First-principles data

When La2IrAgSb2 (R3m) is calculated with MACE-MPA-0 (machine-learned potential), the B_0 is 66 GPa.